Simulation summary

r2SCAN meta-GGA gives an O atom (bonded to 2 In and 1 Ga; 3.31 Å from the defect) at interstitial H (charge +1; as a hydroxyl; nearest metals In at 2.6 Å, Ga at 2.6 Å, In at 3.0 Å, Ga at 3.0 Å and Zn at 3.5 Å) in amorphous InGaZnO4 of low density (5.53 g/cm³) (remark: not checked against measurements; a learned potential made the glass; includes a lasting rearrangement of the glass; without the cell's charged background, about 0.2 eV higher per unit of positive charge; with the core hole its sign may differ) an initial-state chemical shift of the O 1s binding energy from its mean in the defect-free film of 0.27 eV and an initial-state contribution to the O 1s binding energy shift, referenced to the same atom with no defect present of -0.03 eV.